Within r2SCAN+rVV10, N2H4 on unpassivated, bare Al(111) (associative (non-dissociative) adsorption at 0.91 nm⁻²) is found to have a Φ(with adsorbate) − Φ(without adsorbate) of -0.42 eV. Within rev-vdW-DF2, Al(CH3)/Al-terminated Al3Ti(110) with an C precoverage of 10.7 nm⁻² (periodic surface cell of 1.4 square nanometres) (remark: the surface itself rearranges; the layer has a lower arrangement that the search missed; may include a further rebuilding of the surface) is found to have a change in surface work function after adsorption of 0.04 eV and a highest-frequency harmonic mode of the adsorbate of 3006 1/cm. Within rev-vdW-DF2, AlH3(N(CH3)3) adsorbed on Al-terminated γ-TiAl(110) precovered with 19.0 Ti per nm² (1.37 nm² cell) (remark: the surface itself rearranges; a bond is so stretched that an adsorbate may be little more than its pieces; the layer rearranges into a lower form than its reference; an adsorbed state may be short-lived; it may split as it lands) is found to have a change in surface work function after adsorption of -0.67 eV and a highest-frequency harmonic mode of the adsorbate of 3043 1/cm.